Calculated properties

Crystal; Space group; Method; Remark; Pugh's ductility index (B/G); Compressional wave velocity [km/s]; Transverse sound velocity [km/s]; Average sound speed v_avg [km/s]; Debye temp. [K]; κ_L,min [W/(m K)]
monoclinic Y6AsTe3Se2; C2/m, no. 12; r2SCAN+rVV10; metallic, and in good metals electrons carry most of the heat; 1.84; 4.61; 2.59; 2.88; 288; 0.61
hexagonal In2ZnRh; P6_3/mmc, no. 194; r²SCAN; metallic, and in good metals electrons carry most of the heat; 2.52; 4.40; 2.24; 2.51; 284; 0.71
TiPtIn2; Cmcm; r²SCAN; metallic, and in good metals electrons carry most of the heat; 3.45; 3.70; 1.69; 1.91; 210; 0.54
orthorhombic Ga2HfSc; Amm2, no. 38; r²SCAN; metallic, and in good metals electrons carry most of the heat; 1.62; 4.97; 2.89; 3.21; 357; 0.84
orthorhombic ZnMg2O3; Cmc2_1, no. 36; r²SCAN; -; 2.79; 7.18; 3.53; 3.97; 519; 1.5
orthorhombic iodyl fluoride (IO2F); P2_12_12_1, no. 19; r2SCAN+rVV10; -; 1.31; 3.32; 2.04; 2.26; 277; 0.70
tetragonal Co4Fe3Mn; P4/mmm, no. 123; r²SCAN; metallic, and in good metals electrons carry most of the heat; 1.62; 6.69; 3.89; 4.32; 570; 1.6
BaNi2AsP; I4mm; r²SCAN; metallic, and in good metals electrons carry most of the heat; 2.14; 4.44; 2.38; 2.66; 296; 0.71
monoclinic Fe2F5·2H2O; C2/c, no. 15; r2SCAN+U; -; 2.05; 5.69; 3.09; 3.45; 471; 1.4
tetragonal Nb2CuSrO6F; I-4m2, no. 119; r²SCAN; -; 2.23; 5.60; 2.97; 3.32; 417; 1.1
monoclinic CdCN3H6I3; Cc, no. 9; r2SCAN+rVV10; -; 2.68; 2.22; 1.11; 1.24; 140; 0.35
ScFeCo; Imma; r²SCAN; metallic, and in good metals electrons carry most of the heat; 1.97; 5.92; 3.26; 3.63; 446; 1.2